Computed values

* triclinic CoGa3O6 in P-1: r2SCAN+U magnetic moment 0.0 μB/atom
* LaPrN2 in P3m1, temperature: 1200: PET-OMat corrected by r2SCAN linear thermal expansivity α averaged over 300–1200 K in molecular dynamics with a DFT-corrected ML force field 2.9 10⁻⁶/K, absolute value of the average linear CTE (300–1200 K) 2.9 10⁻⁶/K
* orthorhombic tribasic sodium phosphate in Pmn21: r2SCAN average volume per atom 14 Å^3/atom
* Mg2VO3 in C2/m: r2SCAN calculated density 4.31 g/cm^3, E_compound − E_competing phases 10 meV per atom, cohesive energy per atom 5.49 eV atom⁻¹